Computed values

tetragonal Mo2N (I4_1/amd) (+2% isotropic strain within the (110) plane) was studied in PET-OMat-S (machine-learned potential), where its energy relative to the unstrained structure equals 12.46 meV/atom and its ⟨σ∥⟩ (tension positive) equals 8.206 GPa.

Within GFN1-xTB (tight binding), a free-standing 2D crystal of Se8SnTi3 (strained +1% along both in-plane axes) is found to have an energy relative to the unstrained structure of 1.000 meV/atom and a mean in-plane 2D stress (positive = tensile) of 0.457 N/m.

Within DFT (r2SCAN), trigonal AuCuSn2 (P3m1) (uniaxial strain ε = +2% along [0001]) (remark: doubtful) is found to have an energy relative to the unstrained structure of 3.576 meV/atom.

tetragonal InN2Y (P4/nmm) (+1.5% isotropic strain within the (001) plane) was studied in MACE-MPA-0+D3(BJ) (machine-learned potential), where its energy relative to the unstrained structure equals 5.528 meV/atom and its ⟨σ∥⟩ (tension positive) equals 4.193 GPa.

Within Stillinger-Weber (force field), 4H-SZn (P6_3mc) (-4.5% isotropic strain within the (0001) plane) is found to have an energy relative to the unstrained structure of 49.77 meV/atom and a ⟨σ∥⟩ (tension positive) of -11.86 GPa.

Within DFT (PBEsol), GeSiO4 (I41md) (+0.5% biaxial strain in the (001) plane) is found to have an energy relative to the unstrained structure of 0.413 meV/atom and a ⟨σ∥⟩ (tension positive) of 2.086 GPa.

Within DFT (PBEsol), tetragonal O9Pb3SnTi2 (P4mm) (-0.8% isotropic strain within the (001) plane) is found to have an energy relative to the unstrained structure of 0.280 meV/atom and a ⟨σ∥⟩ (tension positive) of -0.552 GPa.

Within DFT (LDA), tetradymite-type Sb2SeTe2 (R-3m) (+2% biaxial strain in the (0001) plane) is found to have an energy relative to the unstrained structure of 5.421 meV/atom and a ⟨σ∥⟩ (tension positive) of 1.563 GPa.

Within DFT (LDA), a sheet of BiSbTe3 (+0.5% biaxial strain in its plane) is found to have an energy relative to the unstrained structure of 0.335 meV/atom and a mean in-plane 2D stress (positive = tensile) of 0.386 N/m.

orthorhombic As4GeRb2Zn3 (C222) (-1% isotropic strain within the (001) plane) was studied in DFT (PBEsol), where its energy relative to the unstrained structure equals 0.847 meV/atom and its ⟨σ∥⟩ (tension positive) equals -0.489 GPa.

Within MACE-MPA-0 (machine-learned potential), monoclinic AgAlMo2O8 (P2) (-4.5% isotropic strain within the (001) plane) is found to have an energy relative to the unstrained structure of 28.20 meV/atom and a ⟨σ∥⟩ (tension positive) of -8.969 GPa.

Within DFT (LDA), a sheet of BiSbS3 (+1.5% uniaxial strain in its plane, at right angles to a shortest lattice vector) is found to have an energy relative to the unstrained structure of 1.403 meV/atom and a 2D uniaxial stress σ (positive in tension) of 1.137 N/m.

Si2GeSn (P-4m2) (+1% biaxial strain in the (001) plane) was studied in MS2, where its energy relative to the unstrained structure equals 1.872 meV/atom and its ⟨σ∥⟩ (tension positive) equals 1.298 GPa.

GaAlO3 (Cm) (+0.8% biaxial strain in the (001) plane) was studied in PET-MAD-S 1.6 (machine-learned potential), where its energy relative to the unstrained structure equals 1.575 meV/atom and its ⟨σ∥⟩ (tension positive) equals 3.088 GPa.

Within DFT (PBEsol), orthorhombic HfO6Si2 (C222) (shear strain of +2.4% between the [100] and [001] directions) is found to have an energy relative to the unstrained structure of 0.471 meV/atom and a τ of 0.375 GPa.

rhombohedral AlIn4P5 (R3m) (+2.4% isotropic strain within the (10-10) plane) was studied in PET-OMat-S (machine-learned potential), where its energy relative to the unstrained structure equals 11.04 meV/atom and its ⟨σ∥⟩ (tension positive) equals 2.837 GPa.

cubic perovskite CaCsF3 (+2% isotropic strain within the (001) plane) was studied in MACE-MPA-0+D3(BJ) (machine-learned potential), where its energy relative to the unstrained structure equals 4.752 meV/atom and its ⟨σ∥⟩ (tension positive) equals 1.933 GPa.

Within MACE-MPA-0 (machine-learned potential), tetragonal NbO4Ti (I-4m2) (+2.4% equibiaxial strain in (001), other strain components zero) is found to have an energy relative to the unstrained structure of 15.46 meV/atom and a ⟨σ∥⟩ (tension positive) of 7.596 GPa.

CuAu-ordered AlAs2Ga (P-4m2) (uniaxial ε_[001] = +2%, ε⊥ = 0) was studied in PBE+D3(BJ), where its energy relative to the unstrained structure equals 3.036 meV/atom and its longitudinal stress in uniaxial tension (+) or compression (−) equals 2.097 GPa.

tetragonal Cd2SSe (P-4m2) (-1.5% isotropic strain within the (110) plane) was studied in Stillinger-Weber (force field), where its energy relative to the unstrained structure equals 4.027 meV/atom and its ⟨σ∥⟩ (tension positive) equals -1.663 GPa.

Within MACE-MPA-0 (machine-learned potential), MgZn2O3 (Cm) (+1% uniaxial strain along [010]) is found to have an energy relative to the unstrained structure of 0.453 meV/atom and a longitudinal stress in uniaxial tension (+) or compression (−) of 1.171 GPa.

Within EAM (force field), α-Zr (P6_3/mmc) (+3% isotropic strain within the (10-10) plane) is found to have an energy relative to the unstrained structure of 19.52 meV/atom and a ⟨σ∥⟩ (tension positive) of 4.413 GPa.

tetragonal KNiPS4 (P4_2/mnm) (+1% isotropic strain within the (001) plane) was studied in PET-OMat-S (machine-learned potential), where its energy relative to the unstrained structure equals 1.021 meV/atom and its ⟨σ∥⟩ (tension positive) equals 0.577 GPa.

hexagonal CoPd (P-6m2) (uniaxial strain ε = +2.4% along [11-20]) was studied in MEAM (force field), where its energy relative to the unstrained structure equals 3.988 meV/atom and its longitudinal stress in uniaxial tension (+) or compression (−) equals 3.887 GPa.

Within DFT (PBEsol), monoclinic BiN2OSb (Cc) (shear strain of +3.6% between the [010] and [001] directions) is found to have an energy relative to the unstrained structure of 1.721 meV/atom and a τ of 0.954 GPa.

tetragonal In4N5Y (I4/m) (-1.5% isotropic strain within the (001) plane) was studied in GFN1-xTB (tight binding), where its energy relative to the unstrained structure equals 13.85 meV/atom and its ⟨σ∥⟩ (tension positive) equals -29.40 GPa.

orthorhombic N6TiV2W3 (Imm2) (uniaxial ε_[001] = +3%, ε⊥ = 0) was studied in MACE-MPA-0 (machine-learned potential), where its energy relative to the unstrained structure equals 14.37 meV/atom and its longitudinal stress in uniaxial tension (+) or compression (−) equals 15.02 GPa.

Within DFT (LDA), In2SeS (R3m) (-1.5% uniaxial strain along [0001]) is found to have an energy relative to the unstrained structure of 0.924 meV/atom and a longitudinal stress in uniaxial tension (+) or compression (−) of -0.549 GPa.

Within MACE-MPA-0 (machine-learned potential), orthorhombic NiSi2Zr (Pmn2_1) (+1% equibiaxial strain in (001), other strain components zero) is found to have an energy relative to the unstrained structure of 3.273 meV/atom and a ⟨σ∥⟩ (tension positive) of 3.582 GPa.

monoclinic Au7Cu3 (C2) (+3% equibiaxial strain in (100), other strain components zero) was studied in DFT (PBE) (remark: doubtful), where its energy relative to the unstrained structure equals 23.15 meV/atom.

Within DFT (PBE), monoclinic HfO2 (+1.5% equibiaxial strain in (001), other strain components zero) (remark: doubtful) is found to have an energy relative to the unstrained structure of 7.842 meV/atom.

Be3CS (P3m1) (-3.6% biaxial strain in the (0001) plane) was studied in PBE+D3(BJ), where its energy relative to the unstrained structure equals 33.27 meV/atom and its ⟨σ∥⟩ (tension positive) equals -15.74 GPa.